Hf3Te2(001) [I4/mmm]/In(001) [I4/mmm] interface by r2SCAN+rVV10 → separation work 0.485 J/m2, smallest cross-interface atomic separation 3.28 angstrom, Φ(film) − Φ(substrate) 0.0480 eV